Computed values

r2SCAN predicts that Cl hopping between interstitial positions in orthorhombic MoN (molybdenum mononitride) (Pnma, orthorhombic) (Cl replacing N by kick-out at equilibrium, rate-limiting saddle for [010] diffusion, Cl first shell 4 Mo + 4 N, Mo host atoms displaced off ideal sites) has a d_min(Cl-Mo) of 2.06 angstrom, a d_min(Cl-N) of 2.35 angstrom, an off-center displacement of Cl from the vacancy at the nearest ideal Mo site of 1.32 angstrom and a site-to-site distance d for the Cl jump of 2.31 angstrom.